First-principles data

r²SCAN+rVV10 run on Ru(0001) (clean surface), reaction Ru(tmm)(CO)3 → Ru(tmm)(CO)2* + CO* (Ru(tmm)(CO)3 = tricarbonyl(trimethylenemethane)ruthenium) at a full inhibitor layer of butanal (bound by butanal → C4H7O* + ½ H2; 3.8 per nm²), less one molecule per cell,, in-plane cell area 1.57 nm² (remark: the inhibitors move aside, over an unknown barrier) finished: Bader charge on the reacting C atom in the transition state = 0.43 e